Simulation summary

| Compound | Space group | Case | Functional | Electronic DOS in a window of about ±0.4 eV centered on the Fermi energy [states/eV per atom] |
|---|---|---|---|---|
| Hf2Mo4CN5 | C2 | neutral antisite C on the N sublattice (C_N) (site 2 of 3), 36-atom cell | HSE06 hybrid DFT | 0.273 |
| YScGe2 | Pmc2_1 | neutral Ge monovacancy (V_Ge) (next to 2 Ge, 4 Sc and 3 Y), 32-atom cell | HSE06 hybrid DFT | 0.419 |
| Zr3TaSe8 | R-3m | - | r2SCAN+rVV10 | 0.306 |
| AgCu4In | F-43m | neutral Cu monovacancy (V_Cu), 24-atom cell | r2SCAN meta-GGA | 0.327 |
| Zr5TiC6 | C2/m | - | GGA-PBEsol | 0.161 |
| Li3SrNb4O12 | Im-3 | neutral antisite Sr on the Li sublattice (Sr_Li), 40-atom cell | r2SCAN meta-GGA | 0.179 |
| Ag4Al3 | R3 | neutral Ag monovacancy (V_Ag) (site 2 of 2), 28-atom cell | rev-vdW-DF2 | 0.311 |
| Zr3MnAl3Si2 | P-62m | neutral antisite Mn on the Si sublattice (Mn_Si), 27-atom cell | GGA-PBEsol | 0.706 |